Task: estimate the ωB97M-V/SMD//B3LYP-D4 result for the first activated complex formed as HF splits the indium–arsenic bond of In(OH)2(H2O)-AsH2 (a cluster mimicking InAs) in aqueous solution (2 further explicit waters, etchant at 1 mol/L, a path on which the metal first binds the new group; at this point: In-F forms).
Answer: In-As Wiberg bond order (bond to the leaving group) 0.99, q_IAO(central In) 1.32 e, IAO atomic charge on the departing As atom -0.11 e and Wiberg bond order (WBO) of the forming indium–fluorine bond 0.14

Q: What does ωB97M-V/SMD//B3LYP-D4 give for TS1 (aqueous In–As cleavage by OH⁻, In(OH)2(H2O)-AsH2 cluster model of InAs) (3 further explicit waters, etchant at 1 mol/L, hydrolysis; at this point: In-As breaks)?
A: The In-As Wiberg bond order (bond to the leaving group) is 0.16, the q_IAO(central In) is 1.51 e and the IAO atomic charge on the departing As atom is -0.62 e.